Simulation summary

We ran r2SCAN on a (11-20)-oriented surface of TaSnSe2 (space group P-6m2) (6.8 Å film) and found that its surface energy γ is 0.83 J/m².

We ran LDA on the (11-20) surface of YScSe2 (space group R3m) (7.6 Å film) (remark: doubtful: it includes the strain energy of another functional's geometry) and found that its surface energy γ is 1.17 J/m².